Calculated properties

| Compound | Space group | System | Theory | Remark | Result |
|---|---|---|---|---|---|
| cubic Ta | Im-3m | under hydrostatic tension | DFT (r2SCAN) | past the first instability in r2SCAN | hydrostatic tensile stress (at 8% mean linear strain) 30.5 GPa; hydrostatic tensile stress (at 10% mean linear strain) 34.0 GPa; hydrostatic tensile stress (at 12% mean linear strain) 36.3 GPa; hydrostatic tensile stress (at 14% mean linear strain) 37.7 GPa; hydrostatic tensile stress (at 16% mean linear strain) 38.4 GPa; hydrostatic tensile stress (at 18% mean linear strain) 38.4 GPa |
| cubic Cu | Fm-3m | under hydrostatic tension | DFT (r2SCAN) | - | hydrostatic tensile stress (at 12% mean linear strain) 23.0 GPa; hydrostatic tensile stress (at 14% mean linear strain) 23.3 GPa; hydrostatic tensile stress (at 16% mean linear strain) 23.1 GPa; hydrostatic tensile stress (at 18% mean linear strain) 22.6 GPa |
| Mo | Im-3m | in hydrostatic tension | DFT (r2SCAN) | past the first instability in r2SCAN | hydrostatic tensile stress (at 18% mean linear strain) 44.9 GPa; hydrostatic tensile stress (at 20% mean linear strain) 43.9 GPa |